* YbHgSn (P63mc), (11-20) surface, 7.2 Å film: PBEsol average nearest-neighbor distance 2.975 Å, separation of the film's two opposite outermost atomic planes 5.400 Å, smallest interatomic separation 2.875 Å
* Ta$_2$WAl(110) slab (P4/mmm), 4.7 Å thin film: r2SCAN average nearest-neighbor distance 2.674 Å, separation of the film's two opposite outermost atomic planes 3.245 Å, smallest interatomic separation 2.605 Å
* Ti$_8$N$_3$O$_2$(110) slab (C2/m), 10.1 Å thin film: PBEsol average nearest-neighbor distance 2.022 Å, separation of the film's two opposite outermost atomic planes 8.482 Å, smallest interatomic separation 1.952 Å
* TaPd$_5$Al$_4$(110) slab (P4/mmm), 6.3 Å thin film: r2SCAN average nearest-neighbor distance 2.564 Å, separation of the film's two opposite outermost atomic planes 4.440 Å, smallest interatomic separation 2.470 Å
* BaIrNiSi$_2$(100) slab (I$\bar{4}$m2), 6.0 Å thin film: r2SCAN average nearest-neighbor distance 2.491 Å, separation of the film's two opposite outermost atomic planes 5.056 Å, smallest interatomic separation 2.166 Å
* Ti2Nb2C3N (R-3m), (11-20) surface, 7.7 Å film: r2SCAN average nearest-neighbor distance 2.085 Å, separation of the film's two opposite outermost atomic planes 6.355 Å, smallest interatomic separation 1.998 Å
* FeCoZn, film with its surfaces parallel to the (110) planes, about 10 Å thick, with iridium in place of the outermost cobalt: PBEsol average nearest-neighbor distance 2.409 Å, vertical height h between the lowest and highest atoms 8.896 Å, nearest-neighbor distance between a substituted site and the rest of the film 2.433 Å
* MgAg$_8$Sn$_2$(110) slab (C2/m), 7.9 Å thin film: r2SCAN average nearest-neighbor distance 2.817 Å, separation of the film's two opposite outermost atomic planes 7.038 Å, smallest interatomic separation 2.716 Å
* TiPdSi(010) slab (Pnma), 7.5 Å thin film: r2SCAN average nearest-neighbor distance 2.443 Å, separation of the film's two opposite outermost atomic planes 5.842 Å, smallest interatomic separation 2.362 Å
* Mg$_2$Y$_2$Cu(100) slab (Ibam), 12.7 Å thin film: r2SCAN average nearest-neighbor distance 2.839 Å, separation of the film's two opposite outermost atomic planes 11.57 Å, smallest interatomic separation 2.719 Å
* Ni$_5$Al$_3$(100) slab (Pbam), 4.9 Å thin film: r2SCAN average nearest-neighbor distance 2.369 Å, separation of the film's two opposite outermost atomic planes 4.082 Å, smallest interatomic separation 2.340 Å
* Cs2GeCl5Br (I4mm), (100) surface, 3.7 Å film: HSE06 average nearest-neighbor distance 2.593 Å, separation of the film's two opposite outermost atomic planes 3.271 Å, smallest interatomic separation 2.300 Å
* Zr$_6$Ti$_{12}$O(11$\bar{2}$0) slab (R$\bar{3}$m), 9.0 Å thin film: r2SCAN average nearest-neighbor distance 2.542 Å, separation of the film's two opposite outermost atomic planes 7.700 Å, smallest interatomic separation 2.015 Å
* In$_2$Se(0001) slab (P6$_3$/mmc), 16.9 Å thin film: r2SCAN average nearest-neighbor distance 2.976 Å, separation of the film's two opposite outermost atomic planes 14.90 Å, smallest interatomic separation 2.964 Å
* Ga$_4$AlAs$_3$Sb$_2$(11$\bar{2}$0) slab (R3m), 8.3 Å thin film: r2SCAN average nearest-neighbor distance 2.500 Å, separation of the film's two opposite outermost atomic planes 7.317 Å, smallest interatomic separation 2.424 Å
* Fe$_5$Al$_6$(001) slab (Immm), 17.7 Å thin film: PBEsol average nearest-neighbor distance 2.421 Å, separation of the film's two opposite outermost atomic planes 15.96 Å, smallest interatomic separation 2.368 Å
* LaFeGe$_3$(100) slab (I4mm), 6.5 Å thin film: PBEsol average nearest-neighbor distance 2.501 Å, separation of the film's two opposite outermost atomic planes 4.507 Å, smallest interatomic separation 2.282 Å
* CoNi(10$\bar{1}$1) slab (P$\bar{3}$m1), 4.1 Å thin film: PBEsol average nearest-neighbor distance 2.313 Å, separation of the film's two opposite outermost atomic planes 3.643 Å, smallest interatomic separation 2.289 Å
* Cs$_3$VO$_2$S$_2$(100) slab (Imm2), 9.8 Å thin film: PBEsol average nearest-neighbor distance 2.244 Å, separation of the film's two opposite outermost atomic planes 7.362 Å, smallest interatomic separation 1.656 Å
* Ta$_2$NbW$_2$Mo$_4$(100) slab (C2/m), 19.3 Å thin film: r2SCAN average nearest-neighbor distance 2.703 Å, separation of the film's two opposite outermost atomic planes 18.30 Å, smallest interatomic separation 2.543 Å
* CrCo5, (100) film, about 7 Å thick ({110} on the underlying cubic axes), with Fe for the outermost Co: PBEsol (remark: doubtful) average nearest-neighbor distance 2.396 Å, vertical height h between the lowest and highest atoms 6.084 Å, nearest-neighbor distance between a substituted site and the rest of the film 2.401 Å
* Mg$_2$Pd$_3$Zn$_4$(100) slab (C2/m), 8.3 Å thin film: r2SCAN average nearest-neighbor distance 2.637 Å, separation of the film's two opposite outermost atomic planes 7.080 Å, smallest interatomic separation 2.600 Å
* ScAlGe(100) slab (P4/nmm), 15.4 Å thin film: r2SCAN average nearest-neighbor distance 2.684 Å, separation of the film's two opposite outermost atomic planes 13.95 Å, smallest interatomic separation 2.563 Å
* Ba$_2$RhNi$_2$(10$\bar{1}$0) slab (R$\bar{3}$m), 3.7 Å thin film: PBEsol average nearest-neighbor distance 2.536 Å, smallest interatomic separation 2.279 Å
* IrSiTe(100) slab (P2$_1$/c), 5.8 Å thin film: HSE06 average nearest-neighbor distance 2.401 Å, separation of the film's two opposite outermost atomic planes 4.227 Å, smallest interatomic separation 2.282 Å
* AgTlI2 (I4/mcm), (100) surface, 12.3 Å film: HSE06 average nearest-neighbor distance 3.068 Å, separation of the film's two opposite outermost atomic planes 11.46 Å, smallest interatomic separation 2.852 Å
* RbCuCl3 (I4/mcm), (100) surface, 7.0 Å film: r2SCAN average nearest-neighbor distance 2.448 Å, separation of the film's two opposite outermost atomic planes 6.431 Å, smallest interatomic separation 2.167 Å
* CsAuSe$_3$(100) slab (C2/c), 9.1 Å thin film: HSE06 average nearest-neighbor distance 2.643 Å, separation of the film's two opposite outermost atomic planes 7.513 Å, smallest interatomic separation 2.357 Å
* Ti$_4$In$_3$, film with its surfaces parallel to the (0001) planes, thickness ≈ 12 Å, indexed as {0001} in the underlying hexagonal cell, Ga substituted for the outermost In: PBEsol average nearest-neighbor distance 2.750 Å, vertical height h between the lowest and highest atoms 9.294 Å, nearest-neighbor distance between a substituted site and the rest of the film 2.695 Å
* Al$_2$PAs, film with its surfaces parallel to the (110) planes, about 8 Å thick, with antimony in place of the outermost arsenic: PBEsol average nearest-neighbor distance 2.376 Å, vertical height h between the lowest and highest atoms 6.979 Å, nearest-neighbor distance between a substituted site and the rest of the film 2.601 Å
* LaCu2P2 (P4/nmm), (100) surface, 4.2 Å film: r2SCAN average nearest-neighbor distance 2.426 Å, separation of the film's two opposite outermost atomic planes 2.706 Å, smallest interatomic separation 2.258 Å
* RaWF$_6$(11$\bar{2}$0) slab (R$\bar{3}$m), 11.4 Å thin film: r2SCAN average nearest-neighbor distance 2.057 Å, separation of the film's two opposite outermost atomic planes 10.70 Å, smallest interatomic separation 1.918 Å